First-principles data

A 2D sheet of Al₅GaS₃Se₃ was studied in DFT-LDA (remark: doubtful), where its electron effective mass m* equals 0.49 mₑ. β-quartz GeO2 in P6222 was studied in r2SCAN+D3(BJ), where its electron effective mass m* equals 0.39 mₑ. Within r2SCAN meta-GGA, hexagonal Li₂OS in P6₃mc is found to have an electron effective mass m* of 0.59 mₑ. triclinic Nb₂O₁₀TaV in P1 was studied in PBEsol+U, where its electron effective mass m* equals 1.22 mₑ. Within DFT (PBE), BaSrCd2As4O14 in P1 is found to have an electron effective mass m* of 0.38 mₑ. Within r2SCAN+D4, hexagonal ordered GaTe₀.₅Se₀.₅ in P-6m2 is found to have an electron effective mass m* of 0.13 mₑ. Within DFT (PBEsol), a 2D sheet of OPb₂S is found to have an electron effective mass m* of 0.70 mₑ. Within DFT-LDA, monoclinic ordered Cd₀.₅Hg₀.₅ZnPBr₀.₅Cl₀.₅ in Cm is found to have an electron effective mass m* of 0.16 mₑ.